DFT results

## Hf3TaC2N2 in R-3m
SCAN results
remark: doubtful: it includes the strain energy of another functional's geometry
enthalpy of formation: -1.47 eV/atom

## Fe3TlGe2 in P6/mmm
LDA results
remark: not the ground state; doubtful: it includes the strain energy of another functional's geometry
enthalpy of formation: -0.04 eV/atom

## Ti3S2Se4 in P3m1, No. 156
r2SCAN+D3(BJ) results
enthalpy of formation: -1.40 eV/atom

## SrCrSi4O10 in P4/ncc, No. 130
r2SCAN results
enthalpy of formation: -2.97 eV/atom

## NaYCl2Br2 in R3m, No. 160
PET-OMat-S (machine-learned potential) results
enthalpy of formation: -2.03 eV/atom

## Cr2Ru in Fd-3m, No. 227
RPA@r2SCAN results
enthalpy of formation: 0.06 eV/atom

## Cu3PtZn in C2/c
PBEsol results
enthalpy of formation: -0.18 eV/atom

## Bi2SnGeSb2Te8 in Pm, No. 6
SevenNet-0 (machine-learned potential) results
remark: doubtful: it includes the strain energy of another functional's geometry
enthalpy of formation: -0.22 eV/atom

## MgAg2SnTe4 in Aem2, No. 39
HSE06 results
enthalpy of formation: -0.43 eV/atom

## Zn2SSe in Pmn21
PET-OMat-S (machine-learned potential) results
enthalpy of formation: -0.76 eV/atom

## Na2LaRuO6 in Fm-3m
PBEsol results
enthalpy of formation: -1.69 eV/atom

## CsRb2MnO4 in I-42m
PBEsol results
enthalpy of formation: -1.71 eV/atom